Simulation summary

At the PBEsol on HSE06 geometries level, a Ni atom occupying a Ga lattice site in wurtzite GaN (charge 0, spin 3/2, about C3v symmetry, nucleus: Ga with 4 N at 1.95 Å, 5.51 Å from the atom with the most spin, mean of 3 alike) shows a ⁶⁹Ga nuclear quadrupole coupling eQV_zz/h of 1.86 MHz and a net spin within the atom's Voronoi cell of 0.000 electrons.
At the PBEsol + Boltzmann transport level, Y-terminated D019 Al3Y(10-10) with a flat, clean surface (cut leaving the top layer 0.24 Å over a (Al) layer, smallest surface repeat unit) (remark: the same calculation in r2SCAN missed its lab check on pure metals) shows a complement of the specularity parameter, 1 - p (0 for specular scattering) of 0.166, a dρ/d(1/t) per surface in the thick-film limit, averaged over transport directions of 4.76 μΩ cm nm, a (ρ$_{film}$ − ρ$_{0}$)·t/2 for a thick film with two identical surfaces, j ∥ [0001] of 1.78 μΩ cm nm, a (ρ$_{film}$ − ρ$_{0}$)·t/2 for a thick film with two identical surfaces, j ∥ [1$\bar{2}$10] of 7.74 μΩ cm nm, a 1 - p, unrelaxed (0 for a specular surface) of 0.177 and a resistivity size-effect coefficient per surface, Δρ × t, thick-film limit, diffuse limit (p = 0) of 28.66 μΩ cm nm.
At the rev-vdW-DF2 level, the MgO(100)-supported Au_6 cluster (bare support) (most favorable adsorption geometry found, cluster unreacted with the surface) (remark: the same calculation in r2SCAN+rVV10 missed its lab check; a larger cell may hold a lower, longer shape; the program warned about an electronic state) shows an E_(N−1) + E$_{1}$ − E$_{N}$ (adsorbed clusters and isolated adatom) of 2.17 eV.
At the r²SCAN on r²SCAN+rVV10 geometries level, Ga on the Zr sublattice at the 180° domain boundary on (010) in polar orthorhombic ZrO$_{2}$ (Pca2_1, No. 29) (tetragonal mode in antiphase across the wall, in-register polar layers (Pbca-like), -1 charge state, defect position (0, 0, 0) in nonpolar parent cell units, one defect every 54 Å² of wall) (remark: not checked against measurements; uncorrected for its images' field, which can attract the wall) shows a binding energy of the defect to the domain wall, positive for attraction of 0.002 eV and an unsigned energy difference of the defect between the two domains of 0.001 eV.
According to DFT-HSE06, vanadium at a substitutional site in diamond cubic Si (charge -1, spin 1, about Td symmetry, nucleus: Si with 3 Si at 2.34 Å and 1 V at 2.45 Å, 2.45 Å from the atom with the most spin, mean of 4 alike) (remark: the isotropic part lacks core polarization) has a ²⁹Si A-tensor principal component of least magnitude of 47.8 MHz, a middle principal silicon-29 HFC value by magnitude of 47.8 MHz and a largest-magnitude principal value of the ²⁹Si hyperfine tensor of 55.8 MHz.
According to LAK on r²SCAN geometries, an H atom (neighbours Ga at 1.67 Å (which has 3 O), Zn at 1.71 Å (3 O); nearest O at 2.75 and 2.78 Å) at an O vacancy holding one H (charge -1; as H on metal; the missing O was bonded to 1 Ga and 2 Zn; nearest metals Ga at 1.8 Å, Zn at 2.0 Å, Zn at 2.6 Å, Zn at 3.2 Å and Zn at 3.7 Å) in amorphous multicomponent oxide with In, Ga and Zn cations in a mole ratio of 1:1:2 (remark: such values missed their lab check, which had only other elements; a learned potential made the glass; it may ionize in a larger cell; metals trap two of the electrons, and in HSE06 such forms are almost never as stable as charge +1; includes a lasting rearrangement of the glass) has a ²H quadrupole coupling constant C_Q of 0.077 MHz and a quadrupolar asymmetry of 0.26.
At the rev-vdW-DF2 level, the (210) facet of Mo$_{3}$Si in Pm$\bar{3}$n (outer planes as cut: Mo/Si/Mo/Mo4Si at depths of 0.0/0.5/1.1/1.6 Å) (remark: not checked against measurements) shows a work function of 4.30 eV.
At the transition-state theory on rev-vdW-DF2//r²SCAN+rVV10 level, the reaction [C2H3O2]* + HfCl4 → Cl* + [C2H3O2]HfCl3 at a full inhibitor layer of acetic acid (bound by AcOH + OH* → C2H3O2* + H2O; 3.4 per nm²), less one molecule per cell, on a-WO$_{3}$ with 4.1 OH/nm² (W native oxide model) (cell footprint 1.46 nm², gas pressure set to 10 Pa) (remark: not checked against measurements; a structure isn't fully relaxed; from a constrained structure, not a true saddle; one patch of a glass that a learned potential made; with estimated vibrations) shows a log10 of the surface reaction rate constant relative to the adsorbed state, k in s⁻¹, T = 250 °C of 0.1.
At the r²SCAN on r²SCAN+rVV10 geometries level, V-doped 2H-MoSe$_{2}$ (P63/mmc) with 2% of Mo sites substituted (3.2×10²⁰ cm⁻³) (layered crystal in bulk form, neutral dopant superlattice, r2SCAN+rVV10 cell parameters of the undoped host, SOC excluded) (remark: not checked against measurements) shows an impurity potential seen by holes 0.25 eV from E$_{V}$ at a crystal momentum transfer of 0.44 Å⁻¹ (rms matrix element × V$_{cell}$) of 130 eV Å³.
According to r²SCAN on HSE06 geometries, a defect pair of a B atom occupying a Si lattice site and a Cu interstitial in alpha-quartz SiO$_{2}$ in P3$_{2}$21 (charge +1, spin 1/2, about C1 symmetry, nucleus: O with 1 B at 1.54 Å, 1 Si at 1.66 Å and 1 Cu at 2.00 Å, 2.0 Å from the atom with the most spin) has an e²qQ/h for ¹⁷O of 6.57 MHz and a net spin within the atom's Voronoi cell of 0.084 electrons.
According to DFT-HSE06, an Ag atom occupying a Ga lattice site in monoclinic Ga$_{2}$O$_{3}$ (at the Ga site with 6 O neighbors (average distance 2.00 Å), spin moment 1 μB in the -1 charge state and 0 μB in the -2 charge state) (remark: the host also self-traps holes; such barriers missed their lab check, and real ones can be far lower) has a Marcus barrier for hole capture in charge state -2 of 0.87 eV.
According to RPBE//rev-vdW-DF2, the reaction Mo(C6H6)(CO)3(g) + 6 O2(g) → Mo(s) + 6 CO2(g) + 3 CO(g) + 3 H2(g) (remark: this method missed its lab check, putting depositions too far uphill) has a reaction energy without zero-point or thermal corrections of -21.33 eV, a Gibbs reaction energy at 200 °C, all gases at 1 bar each of -24.89 eV, a Gibbs reaction energy at 300 °C, all gases at 1 bar each of -25.52 eV and a Gibbs reaction energy at 400 °C, all gases at 1 bar each of -26.16 eV.
According to scalar-relativistic r²SCAN, an isolated pair of neutral Be and Mo atoms (lowest electronic state found, classical scattering by the repulsive part of the potential, by centre-of-mass energy) (remark: not checked against measurements) has a momentum-transfer cross section at 100 eV of 2.21 Å², a momentum-transfer cross section at 300 eV of 1.20 Å², a momentum-transfer cross section at 1000 eV of 0.532 Å² and a momentum-transfer cross section at 3000 eV of 0.216 Å².
At the transition-state theory on r²SCAN-D4//PBE0-D3(BJ) level, the gas-phase reaction TiCp(NMe2)3 + HF → TiCpF(NMe2)2 + HNMe2 (remark: not checked against measurements; the reactants first form a complex; the barrier from the reactants' complex may be much higher) shows a log10(k′/s⁻¹), with k′ the pseudo-first-order rate constant at 100 Pa co-reactant and 200 °C of 5.5, a log10(k′/s⁻¹), with k′ the pseudo-first-order rate constant at 100 Pa co-reactant and 300 °C of 4.8 and a log10(k′/s⁻¹), with k′ the pseudo-first-order rate constant at 100 Pa co-reactant and 400 °C of 4.3.
At the B2GP-PLYP-D3(BJ)//ωB97X-D3(BJ) level, the gas-phase dissociation InMe3(SMe2) → InMe2(SMe2) + CH3 (remark: not checked against measurements) shows a 0 K bond dissociation energy of 2.76 eV.
According to HISS, oxygen vacancy (V_O) in amorphous indium gallium zinc oxide with In:Ga:Zn = 3:1:1 (168-atom supercell, sample 7, E$_{F}$ at the CBM, referenced to ½O$_{2}$) (remark: a learned potential made the glass; not checked against measurements) has an E$_{form}$ (q = +2, most stable site) of 2.39 eV and an E$_{form}$ (q = 0, most stable site) of 2.66 eV.
At the one-shot HSE06 on r²SCAN+rVV10 orbitals and geometries level, a free-standing (101) film of 8 cation layers cut from polar orthorhombic (Pca21) Hf0.5Zr0.5O2 (polar axis c, Hf and Zr in alternate planes, bare) (remark: not checked against measurements; the k-mesh can miss a band edge) shows an ionization potential (IP) on the positive-polarization side of 5.34 eV, a VBM depth below the vacuum level of the negative polar face of 7.46 eV, an E$_{vac}$ − E$_{CBM}$ at the positive polar face of 1.45 eV, a P− surface electron affinity of 3.57 eV and a computed band gap (counting any surface states) of 3.89 eV.
At the r²SCAN-D4//ωB97X-D3(BJ) level, e + MnCl$_{2}$ → Cl + MnCl+ + 2e (dissociative ionization, gas phase) (remark: not checked against measurements) shows an E$_{th}$ (thermochemical, 0 K) of 12.44 eV.
According to DFT-HSE06, (Ca, Si)-codoped w-Al$_{0.67}$Sc$_{0.33}$N with Ca on 4.17% and Si on 4.17% of cation sites (unstressed, disorder represented by a single Al$_{28}$Sc$_{16}$Si$_{2}$Ca$_{2}$N$_{48}$ quasirandom cell) (remark: this method missed its lab check) has a computed band gap (counting any defect levels) of 4.19 eV.
At the optB88-vdW//r²SCAN+rVV10 level, the reaction Ru(C6H6)(chd) → C12H13Ru* + H* (by C-H scission; Ru(C6H6)(chd) = (benzene)(1,3-cyclohexadiene)ruthenium) on clean ruthenium (0001) surface (in-plane cell area 1.01 nm²) (remark: r2SCAN+rVV10 missed its lab check on barriers; crowded by its periodic images) shows a transition-state energy relative to the separated reactants of -2.46 eV.
According to PBEsol ΔSCF on r²SCAN geometries, a defect pair of a Ga atom occupying an In lattice site and an O vacancy defect in cubic In$_{2}$O$_{3}$ (charge +2, on the In site with 6 O at 2.13 to 2.23 Å, atom: Ga with 5 O at 1.88 to 2.09 Å, part of the defect) (remark: such values missed their lab check, which had only other elements) has a Ga 2p binding energy minus that of gallium substituting for indium in charge state 0 of 0.78 eV.
At the PBE0-D3(BJ)//ωB97X-D3(BJ) level, the gas-phase ion-pair formation e⁻ + Hdmae → (CH3)2NCHCH2OH⁺ + H⁻ + e⁻ (parent molecule: 2-dimethylaminoethanol) (remark: not checked against measurements) shows an E$_{th}$ (thermochemical, 0 K) of 8.51 eV.
At the DFT-r2SCAN level, a Ga atom (bonded to 4 O; 3.69 Å from the defect) at an O vacancy holding one H (charge +1; as H on metal; the missing O was bonded to 1 In and 2 Ga; nearest metals Ga at 1.8 Å, In at 2.2 Å, Ga at 2.9 Å, Ga at 3.4 Å and Ga at 3.6 Å) in amorphous multicomponent oxide with In, Ga and Zn cations in a mole ratio of 2:3:1 (remark: not checked against measurements; a learned potential made the glass; includes a lasting rearrangement of the glass; without the cell's charged background, about 0.2 eV higher per unit of positive charge; with the core hole its sign may differ) shows an initial-state Ga 1s binding energy relative to the average for gallium in the defect-free film of 0.34 eV and a Ga 1s BE shift (initial state only, same atom, defective minus pristine) of -0.16 eV.
At the PBE0-D3(BJ)//ωB97X-D3(BJ) level, vapor-phase SnF$_{2}$(OH)$_{2}$ splitting into neutral SnF$_{2}$(OH) and OH fragments (remark: not checked against measurements) shows a 0 K bond dissociation energy of 3.52 eV.